{"formula": "Σ17(410) grain boundary in Mo with O at interstitial site 1 and S at the tight substitutional site", "xc": "r²SCAN", "segregation energy per defect [eV]": -2.14, "boundary energy [J/m²]": 0.49, "excess volume [Å]": 0.757, "specific resistance [fΩ m²]": 1.042}
{"formula": "C hopping along NH(for O)-Si⁴⁺-O at a Si(001)/SiO2 interface, model A (around 19: Si-O-Si 144° and 155°)", "xc": "HSE06 (CP2K, on relaxed structures)", "energy change in the hop [eV]": 2.03}
{"formula": "gallium substituted for germanium on the film side of the interface between amorphous Ti0.50(Si,Ge)0.50 and the Si0.5Ge0.5 substrate (sample 13, site 1, surrounded by 5 Ti and 1 Ge)", "xc": "r2SCAN (VASP, unrelaxed, k points: 4)", "segregation energy from the bulk [eV]": -0.58, "shift of the electron barrier [eV]": 0.014}
{"formula": "a (10-13) grain boundary in Ru with O in hole 1 and C for its roomy atom and S for its tight atom", "xc": "r2SCAN (our DFT code, on a learned potential's structure)", "specific resistance [fΩ m²]": 1.274}
{"formula": "Σ3 (110) twist grain boundary in Cu with S at interstitial site 1", "xc": "PET-MAD (a learned potential)", "segregation energy per defect [eV]": -0.43, "excess volume [Å]": 0.856}
{"formula": "oxygen on Rh(111), after 100 L of O2 at 600 K", "xc": "kinetic Monte Carlo on r2SCAN (VASP)", "oxygen coverage [ML]": 0.49}
{"formula": "(10-12) grain boundary in Ru with interstitial O at site 1 and substitutional O at the loose site", "xc": "r2SCAN (our DFT code, on a learned potential's structure, lead ang: 30, mesh ang: 28, transmission mesh ang: 130)", "specific resistance [fΩ m²]": 0.751}
{"formula": "N jump along Si(0)-Si(2+)-O in model A of the SiO2/Si(111) interface (entry 25, with Si-Si bond length 2.41 Å and Si-O-Si bond angle 136°)", "xc": "PET-MAD (a learned potential)", "migration barrier [eV]": 4.84}
{"formula": "S-decorated Mo Σ9(221) grain boundary (GB variant 2, interstitial site 1)", "xc": "r²SCAN", "segregation energy per defect [eV]": -2.97, "boundary energy [J/m²]": 0.72, "excess volume [Å]": 0.598, "specific resistance [fΩ m²]": 1.085}
{"formula": "B_Si at the a-Zr0.50Si0.50/Si contact (sample 3, plane 1, site 2, neighbours: 1 Zr, 3 Si)", "xc": "r2SCAN (our DFT code, unrelaxed)", "segregation energy from the bulk [eV]": -0.41, "shift of the electron barrier [eV]": 0.197}
{"formula": "substitutional Al on Si site 20, coordinated by 6 Ti and 4 Si, on the film side of the interface between Si and amorphous Ti0.50Si0.50 (wide sample 3)", "xc": "r²SCAN", "volume added by the dopant [Å³]": 2.71, "energy left once the dopant is taken out [eV]": 0.0018, "volume change left once the dopant is taken out, in size [Å³]": 0.24}
{"formula": "(20-21) grain boundary in ruthenium doped substitutionally with carbon at the site of large local atomic volume", "xc": "r2SCAN (VASP, on a learned potential's structure, cutoff ev: 450, mesh ang: 32, semicore: True)", "segregation energy per defect [eV]": 1.21, "boundary energy [J/m²]": 1.84}
{"formula": "a (11-21) grain boundary in Ru with S in hole 1", "xc": "r2SCAN (VASP, on a learned potential's structure, cutoff ev: 450, mesh ang: 32, semicore: True)", "segregation energy per defect [eV]": -0.94, "boundary energy [J/m²]": 0.31}
{"formula": "Σ3 (110) twist grain boundary in Mo with O at interstitial site 1", "xc": "HSE06 (our DFT code, on a learned potential's structure, coarse mesh)", "segregation energy per defect [eV]": -1.67}
{"formula": "a Σ5(210) grain boundary in Mo with its roomy atom taken out and its tight atom taken out", "xc": "LDA (VASP, on a learned potential's structure, grain ang: 13, relaxed ang: 9)", "segregation energy per defect [eV]": -2.17, "boundary energy [J/m²]": 3.123}
{"formula": "substitutional P on Si site 2 of plane 2, with 4 Si nearest neighbors, in sample 2 of an amorphous Ni0.50Si0.50 contact to Si", "xc": "HSE06 + spin-orbit coupling", "segregation energy from the bulk [eV]": -0.79, "shift of the electron barrier [eV]": -0.450}
{"formula": "oxygen on the (110) face of vanadium after a 870-langmuir dose of O2 at 250 K", "xc": "kinetic Monte Carlo on r2SCAN (VASP)", "oxygen coverage [ML]": 1}
{"formula": "combined attack of HF and CH3OH on F3Si–OSiF3", "xc": "CCSD(T) (Psi4, basis: jun-cc-pV(T+d)Z, threshold: 0.0002)", "barrier [eV]": -0.154}
{"formula": "a Σ5(310) grain boundary in Cu, second form, with C in hole 2", "xc": "PET-MAD (a learned potential, grain ang: 15, relaxed ang: 11)", "segregation energy per defect [eV]": -0.12, "boundary energy [J/m²]": 1.20, "excess volume [Å]": 0.621}
{"formula": "oxygen on Ni(111), after 30 L of O2 at 400 K", "xc": "the mean of r2SCAN and BEEF-vdW", "remark": "a bulk oxide is more stable", "adsorption energy of the last O atoms [eV]": -1.17, "mean O adsorption energy [eV]": -2.02}
{"formula": "In for Ge in the film (site 11, with 4 Ti, 2 Ge and 1 Si as neighbours) at a contact of amorphous Ti0.50(Si,Ge)0.50 on Si0.5Ge0.5, wide sample 4", "xc": "r2SCAN (VASP, unrelaxed, spin orbit: False)", "segregation energy from the bulk [eV]": -0.77, "shift of the electron barrier [eV]": 0.002}
{"formula": "sample 6 of the interface between amorphous Ti0.50(Si,Ge)0.50 and the underlying Si0.5Ge0.5 with Sb-for-Ge substitution in the film (site 6, adjacent to 5 Ti and 2 Si)", "xc": "r²SCAN", "volume added by the dopant [Å³]": 2.16, "energy left once the dopant is taken out [eV]": 0.00063, "volume change left once the dopant is taken out, in size [Å³]": 0.056}
{"formula": "oxygen on Zr(0001), after 181 L of O2 at 300 K", "xc": "kinetic Monte Carlo on r2SCAN (VASP, runs: 64)", "oxygen coverage [ML]": 0.88}
{"formula": "a Σ19(116) grain boundary in Mo with P in hole 1 and O in hole 2 and O for its tight atom", "xc": "r²SCAN", "excess volume [Å]": 1.15, "specific resistance [fΩ m²]": 1.415}
{"formula": "Si diffusion step via Si(0)–Si(2+)–O at the Si(001)–SiO2 interface with roughness (entry 30, with Si–Si distance 2.35 Å and Si–O–Si angle 144°)", "xc": "r2SCAN (VASP, relaxed, arrangements: 3, force limit: 0.015)", "formation energy relative to the atom in crystalline Si [eV]": 3.35}
{"formula": "a-SiO2 model B, O migration path NH-Ge-CH2 (two O replaced by NH and CH2, Si(4+) replaced by Ge, around #1, Si-O-Si 117 and 130 deg, strain -2.1%)", "xc": "HSE06 (CP2K, on relaxed structures)", "migration barrier [eV]": 2.76}
{"formula": "O migration along O–Si⁴⁺–O in amorphous SiO2 (model E, site 32, ∠Si–O–Si = 120° and 133°)", "xc": "HSE06 (VASP, on relaxed structures, cutoff ev: 600, fock grid: Normal, force limit: 0.015)", "energy change in the hop [eV]": 0.480}
{"formula": "atomic oxygen on the Ag(111) surface", "xc": "BEEF-vdW (Quantum ESPRESSO, free layers: 2, k points: 12, layers: 4)", "O adsorption energy at 1/4 ML [eV]": -0.26, "change in work function at 1/4 ML [eV]": 1.26}
{"formula": "oxygen on a monolayer of Os on Ir on Os(0001) at +2% strain", "xc": "HSE06 (our DFT code, free layers: 2, k points: 12, layers: 4)", "O adsorption energy from 1/2 to 1 ML [eV]": -1.75}
{"formula": "Σ19(331) boundary in copper", "xc": "r2SCAN (our DFT code, on a learned potential's structure, grain ang: 18, mesh ang: 45, relaxed ang: 11)", "boundary energy [J/m²]": 0.928}
{"formula": "O adlayer on a monolayer Ni film on the Cu(111) substrate", "xc": "r2SCAN (VASP, free layers: 2, k points: 16, layers: 4)", "O adsorption energy at 1/4 ML [eV]": -2.87}
{"formula": "substitutional In on Si site 4 of plane 3, with 4 Si nearest neighbors, in sample 2 of an amorphous Ti0.62Si0.38 contact to Si", "xc": "HSE06 + spin-orbit coupling", "segregation energy from the bulk [eV]": -1.17, "shift of the electron barrier [eV]": 0.263}